Formula  Symmetry  System  Method  Remark  Bulk modulus [GPa]
Ta-Ir-Al compound TaIr₃Al₂  P4/mmm  at 5 GPa  GGA-PBEsol  -  289
calcium chromium nitride Ca₂CrN₃  P1̄  -  GGA-PBEsol  -  109
platinum copper phosphide Pt₅CuP  P4/mmm  on the lattice of Pt5AgP  PET-OMat-S (machine-learned potential)  -  166
Ta-Ti-Co compound TaTiCo₆  Pmm2  -  r²SCAN  doubtful  187
SrCuSeF  P4/nmm  -  GGA-PBEsol  -  68
MnPt5Zn4  P4/mmm  -  rVV10  -  166
Hf-Cu-Cd compound HfCuCd  P6̄2m  -  SevenNet-0 (machine-learned potential)  doubtful: it relaxed to a cell whose proportions differ from the given one's by over 8%  116
AgZn5  P4/mmm  -  PET-OMAD-S (machine-learned potential)  -  101